DFT results

Ge at the Σ13 (31-40)[0001] symmetric tilt grain boundary in hcp Ru (on the most open Ru site of the GB, 1 solute/0.83 nm²) was studied in DFT (r2SCAN) (remark: this method missed its lab check), where its impurity segregation energy with respect to the substitutional position in bulk Ru (negative = attractive) equals -0.44 eV.